Computed values

PBEsol run on vanadium niobium carbide VNbC2 [R-3m] finished: density of states within about 0.2 eV of the Fermi level = 0.432 states/eV per atom, mean Fermi velocity = 4.825 10⁵ m/s
r2SCAN run on Fe-Co-Ni compound FeCoNi [P3m1], -1.5% strain applied along the [0001] axis finished: density of states within about 0.2 eV of the Fermi level = 0.999 states/eV per atom, mean Fermi velocity = 2.832 10⁵ m/s, spin polarisation near the Fermi level = -73.97 %, largest spin moment on one atom = 2.753 μB
WC run on AuSiAs [F-43m] finished: density of states within about 0.2 eV of the Fermi level = 0.302 states/eV per atom
revPBE run on cadmium copper oxide CdCu3O4 [Pm-3m] finished: density of states within about 0.2 eV of the Fermi level = 0.755 states/eV per atom
SCAN run on Re-Mn-Pt compound ReMn5Pt2 [Amm2], -1.6% strain applied along the [001] axis finished: density of states within about 0.2 eV of the Fermi level = 0.464 states/eV per atom
PBE run on Si5C3 [Cm], biaxial ε∥ = -2.4%, (001) plane finished: density of states within about 0.2 eV of the Fermi level = 0.114 states/eV per atom
r2SCAN run on ordered W0.5Mo0.5N [Pmm2], +3% [001]/[100] shear strain finished: density of states within about 0.2 eV of the Fermi level = 0.507 states/eV per atom
r2SCAN run on face-centered cubic La finished: density of states within about 0.2 eV of the Fermi level = 1.841 states/eV per atom, mean Fermi velocity = 4.265 10⁵ m/s, shear modulus (Hill average) = 10.27 GPa, Young's modulus (Hill average) = 26.66 GPa, elastic constant C11 = 30.59 GPa, elastic constant C12 = 17.70 GPa; vs experiment: C11 = 34.5 GPa (fcc, single crystal, 298 K, metastable fcc phase), C12 = 20.4 GPa (fcc, single crystal, 298 K, metastable fcc phase); La (P63/mmc): Young's modulus = 39 GPa (polycrystal, 298 K, as-cast ingot with voids and Si impurity, tensile test); La (dhcp, P63/mmc): shear modulus = 14.9 GPa
vdW-DF2 run on NbPCl [P3m1] finished: density of states within about 0.2 eV of the Fermi level = 1.547 states/eV per atom, mean Fermi velocity = 1.332 10⁵ m/s
PBEsol run on Fe3Zn [Pm-3m], on the lattice of Fe3Ag finished: density of states within about 0.2 eV of the Fermi level = 0.767 states/eV per atom, mean Fermi velocity = 2.787 10⁵ m/s, spin polarisation near the Fermi level = -55.26 %, shear modulus (Hill average) = 44.37 GPa, Young's modulus (Hill average) = 118.3 GPa, elastic constant C11 = 134.8 GPa
PBE run on W2MnSi [Fm-3m] (remark: not the ground state) finished: density of states within about 0.2 eV of the Fermi level = 0.942 states/eV per atom, mean Fermi velocity = 3.795 10⁵ m/s, spin polarisation near the Fermi level = 40.10 %, largest spin moment on one atom = 1.793 μB
PBE run on SnSi2CGe2 [Imm2], +3.6% biaxial strain in the (100) plane finished: density of states within about 0.2 eV of the Fermi level = 0.043 states/eV per atom, energy relative to the unstrained cell = 30.56 meV/atom, mean in-plane stress, positive in tension = 6.574 GPa